- B3N2P [I-4m2], +1.5% biaxial strain in the (110) plane, other dimensions held: HSE06 calculated bandgap energy 2.2 eV
- Sr3SSe2 [P-3m1], at 0.5 GPa: BEEF-vdW average volume per atom 30 Å3/atom
- Ni8Al3B [P422]: HSE06 DOS within ~0.4 eV of E_F 0.370 states/eV per atom, G_H 45.73 GPa, Young's modulus E in the Hill approximation 125.4 GPa, c11 243.7 GPa, c12 180.1 GPa, c13 104.7 GPa
- Hf3NbAl2C2 [P3m1]: PBEsol average volume per atom 16 Å3/atom
- LaScPd2Ga2 [P-3m1]: PBEsol bulk modulus 95 GPa
- NiIn2 [Fm-3m], +2% biaxial strain parallel to (001), zero out-of-plane strain: vdW-DF3-opt1 calculated bandgap energy 0.0 eV
- Sn4Ge2SeS5 [Cm]: LDA (remark: doubtful: it includes the strain energy of another functional's geometry) energy of mixing ΔE_mix (reference states: Sn2GeSe3 and Sn2GeS3, both in space group P3m1) 1.871 meV/atom
- monoclinic NiP2: PET-OMAD-S (machine-learned potential) G_H 64.85 GPa, Young's modulus E in the Hill approximation 165.2 GPa, relative energy (pyrite phase = 0) 69.49 meV/atom, Poisson's ratio (Hill) 0.274, polycrystalline P-wave velocity 6.686 km/s, speed of sound (shear waves, polycrystal) 3.733 km/s
- ordered BaGa0.5Al0.5 [R3m]: HSE06 (remark: doubtful) DOS within ~0.2 eV of E_F 0.361 states/eV per atom, average electron speed at the Fermi level 2.669 10⁵ m/s
- CsKO2Cl [Cm], fixed CsRbO2Cl cell: HSE06 DOS within ~0.2 eV of E_F 0.965 states/eV per atom
- Zn5Se3STe [Cm]: r2SCAN formation energy per atom -0.8 eV atom⁻¹
- CoAsS [Pmn21], +1.2% shear strain between [010] and [001]: TPSS DOS within ~0.2 eV of E_F 0.069 states/eV per atom